Simulation summary

Q: What does DFT-PBE give for an O4TaTi(110) slab in #109 (9.5 Å slab)?
A: The magnetic moment is 0.17 μB/atom.

Task: estimate the rev-vdW-DF2 result for a nanosheet of ClFeO in #59 (1-layer).
Answer: magnetic moment 1.32 μB/atom

Task: estimate the PBE+rVV10L result for BrFe2P in #99.
Answer: magnetic moment 1.11 μB/atom

Task: estimate the DFT (LDA) result for the (100) surface of Co2C in Pnnm (6.5 Å film).
Answer: magnetic moment 0.25 μB/atom

Task: estimate the DFT-PBEsol result for a (110) slab of CoFe (thickness of about 12 Å, with substitution of the outermost Fe by Ru).
Answer: magnetic moment 2.05 μB/atom

Task: estimate the revPBE result for a CoCu2(110) slab in #139 (8.7 Å slab).
Answer: magnetic moment 0.56 μB/atom

Task: estimate the DFT-PBEsol result for an alpha-CrO4Sr2(001) slab in #139 (19.1 Å slab).
Answer: magnetic moment 0.28 μB/atom

Task: estimate the DFT (LDA) result for a (110) film of CeTe (about 8 Å thick, with La for the outermost Ce).
Answer: magnetic moment 0.25 μB/atom

Task: estimate the DFT-PBE result for CoFeTi2 in #123.
Answer: magnetic moment 0.21 μB/atom

Q: What does DFT-PBE give for the (001) surface of Fe4B3 in C2/c (7.5 Å film)?
A: The magnetic moment is 0.94 μB/atom.

Task: estimate the DFT-r2SCAN result for a Heusler AlMn2V(110) slab in #225 (8.1 Å slab) (remark: doubtful).
Answer: magnetic moment 0.95 μB/atom

Task: estimate the DFT-PBE result for the (110) surface of L10 NiPd in P4/mmm (3.8 Å film).
Answer: magnetic moment 0.59 μB/atom

Task: estimate the DFT-PBEsol result for CrFe2 in #69 (remark: not the ground state).
Answer: magnetic moment 1.24 μB/atom

Q: What does DFT (LDA) give for a CrFeTe2(010) slab in #44 (5.7 Å slab)?
A: The magnetic moment is 1.68 μB/atom.

Task: estimate the rev-vdW-DF2 result for a nanosheet of ClFe2P in #99 (4-layer stack).
Answer: magnetic moment 1.07 μB/atom

Q: What does DFT (LDA) give for Fe3Al in Fm-3m?
A: The magnetic moment is 1.42 μB/atom.
Experimentally, it has a saturation moment per atom of 1.3 μB.